Computed values

crystal	symmetry	case	method	result
Y5ScSb6	C2/m	-	r²SCAN+rVV10	cell volume per atom 28.8 Å³ per atom
Zr2Pd3Pt3	Pmmm	-	r²SCAN	elastic modulus c11 318 GPa; elastic modulus c12 153 GPa; elastic modulus c13 171 GPa; elastic modulus c22 317 GPa; elastic modulus c23 160 GPa; elastic modulus c33 319 GPa
Y2RhGe2	P4/mbm	-	r²SCAN	occupation n_4d per Y atom 2.1; DOS-weighted average of E − EF over occupied Y 4d states -2.35 eV; occupation n_4d per Rh atom 8.3; DOS-weighted average of E − EF over occupied Rh 4d states -2.35 eV; occupation n_4s per Ge atom 1.3; DOS-weighted average of E − EF over occupied Ge 4s states -8.96 eV
Fe2MnGa	F-43m	-	r²SCAN	μ_Mn 3.33 Bohr magnetons; μ_Ga -0.11 Bohr magnetons
La2Ir3CuAs4	P-4m2	-	r²SCAN	absorption cross section per unit volume of a small sphere in water from 400 to 700 nm 16 μm²/μm³; absorption cross section per unit volume of a small sphere in water from 700 to 1350 nm 8.1 μm²/μm³
La4PSe3	Cmmm	-	r²SCAN+rVV10	theoretical VBM–CBM gap 0.00 eV
HfCl3	P63/mcm	-	HSE	theoretical fundamental gap including spin–orbit effects 0.00 eV
K2Mg2SeS2	C2/m	-	r²SCAN+rVV10	hole effective mass along the b axis 0.43 m0; m*h (27° off [101]) 17 m0; m*h (8° off [10−1]) 39 m0
La2Au3Zn4Al	P-4m2	-	r²SCAN	unscreened intraband plasma energy 4.78 eV; lowest principal unscreened plasma frequency 3.37 eV; energy of the lowest plasmon mode 12.19 eV; −ε′/ε″ (633 nm) 0.57; opaque-surface solar absorptance α_sol 34 %; T_lum (film thickness 10 nm) 34 %
Li3Sr2HgSb4	P-4m2	121Sb Mössbauer spectrum	r²SCAN+rVV10	site-averaged isomer shift δIS (rel. to InSb) 0.04 mm/s
ScHfRhPt	F-43m	-	r²SCAN	shortest Hf–Rh bond length 2.83 Å; shortest Sc–Pt bond length 2.83 Å; shortest Sc–Rh bond length 2.83 Å
BaLaAuS3	Cmcm	-	r²SCAN+rVV10	E_f -1.89 eV/atom